DFT results

Calculations on the recoil ejection of Hf from the surface of pristine HfN(100) (kick along the outward normal to the Hf atom, which has 5 Hf-N bonds to the surface and lies 0.14 Å below the highest atom, 0.82 nm² cell at 0 K, one trajectory after a recoil of 10.5 eV) with r2SCAN molecular dynamics yield a magnetic moment within the Hf's atomic spheres (at 178.86 fs) of 1.34 μB and a magnetic moment within the Hf's atomic spheres (at 226.57 fs) of 1.41 μB.